crystal	space group	method	atomic volume [Å3/atom]
AlAs5Ga2In2	I-4m2, tetragonal	HSE06	25.0